First-principles data

[DFT-r2SCAN] ScPd5Si (P4/mmm): permittivity at 633 nm (ε1) = 13, permittivity at 633 nm (ε2) = 32
[DFT-r2SCAN] Ga5Mn (#140): electrons per atom (filled shells, Mn 3d) = 5.8, band centre from the Fermi level (filled shells, Mn 3d) = -2.45 eV, electrons per atom (filled shells, Ga 4s) = 1.1, band centre from the Fermi level (filled shells, Ga 4s) = -5.94 eV, electrons per atom (filled shells, Ga 4p) = 2.0, band centre from the Fermi level (filled shells, Ga 4p) = -3.91 eV
[DFT-r2SCAN] InHo3S6 (#58): mean Bader basin volume (Ho) = 15.1 Å³, mean Bader basin volume (In) = 14.6 Å³, mean Bader basin volume (S) = 25.1 Å³
[DFT-r2SCAN] V4Ru5Zn (P4/mmm): electrons per atom (filled shells, V 3d) = 3.8, band centre from the Fermi level (filled shells, V 3d) = -2.91 eV, electrons per atom (filled shells, Ru 4d) = 7.4, band centre from the Fermi level (filled shells, Ru 4d) = -3.38 eV, electrons per atom (filled shells, Zn 3d) = 10, band centre from the Fermi level (filled shells, Zn 3d) = -7.32 eV